isolated W adatom on 1 ML pseudomorphic Nb/W(110) by r2SCAN+rVV10 (remark: functionals disagree on its spin; the added element's arrangement is assumed) => distance to the nearest Nb atom (at the easiest hop's saddle) 2.43 Å, height above the clean surface's outermost atom (at the easiest hop's saddle) 1.89 Å, Bader charge (at the easiest hop's saddle) -0.59 e, magnitude of its Hirshfeld spin moment (at the easiest hop's saddle) 0.35 μB